Simulation summary

crystal  space group  case  theory  remark  result
CaYRu4  F-43m  -  r2SCAN meta-GGA  -  Curie transition temperature 529 K
Ba2TmNbO6  Fm-3m  F-on-O substitution  r2SCAN with HSE06 band edges  further charges may be stable; 4f levels left out  donor level (0/+) below Ec 0.46 eV
brownmillerite barium indate  -  Cl-on-O substitution, Wyckoff position 8c at (0.14, 0.05, 0.47)  r2SCAN with HSE06 band edges  -  donor level (0/+) above Ev 2.17 eV; donor level (0/+) below Ec 0.02 eV; acceptor level (−/0) above Ev 2.17 eV; acceptor level (−/0) below Ec 0.01 eV
W2SeS3  P-6m2  CB electrons  r2SCAN + SOC  The undoped crystal's own electrons and holes change the coefficient by 10 μV/K or more up to 10¹⁸ per cm³ at 900 K, and the second set's often at heavier doping and lower temperature too. Those values hang on the gap, and on giving electrons and holes the same relaxation time. r2SCAN usually makes a gap too narrow. HSE06 gives these bands a gap of 1.14 eV  peak thermoelectric power factor per relaxation time at room temperature 20 ×10¹⁰ W/(m K² s); peak thermoelectric power factor per relaxation time at 600 K 51 ×10¹⁰ W/(m K² s); peak thermoelectric power factor per relaxation time at 900 K 78 ×10¹⁰ W/(m K² s)
Fe2Co5Ir  I4/mmm  -  r2SCAN meta-GGA  -  principal EFG component Vzz at the Ir site -0.03 ×10²¹ V/m²
TiN (001) in contact with Mo-ended A15-structured Mo3Si (110)  -  -  r2SCAN+rVV10  -  contact angle θ 47 deg
Mg4TiN4  P-1  O-on-N substitution, atomic position 2i: 0.34, 0.32, 0.53  r2SCAN with HSE06 band edges  further charges may be stable  donor level (0/+) above Ev 2.74 eV
CsV4S8  C2  -  r2SCAN meta-GGA  -  depth of the other spin channel's band edge below the valence band maximum 0.08 eV; absolute difference between majority- and minority-spin CBM energies 0.46 eV